crystal  symmetry  theory  result
hexagonal Tl3Tb5  P6_3/mcm, no. 193  DFT-r2SCAN  shortest Tb–Tl bond length 3.15 angstrom
In4GeSb2Te  I-42m  r²SCAN+rVV10  shortest In–Ge bond length 2.61 angstrom; shortest In–Sb bond length 2.82 angstrom; shortest In–Te bond length 2.94 angstrom
orthorhombic IrY2  Pnma, no. 62  DFT-r2SCAN  shortest Y–Ir bond length 2.80 angstrom
cubic Tl18Na15K6H  Pm-3, no. 200  DFT-r2SCAN  shortest Tl–H bond length 2.40 angstrom; shortest Na–Tl bond length 3.17 angstrom; shortest K–Tl bond length 3.68 angstrom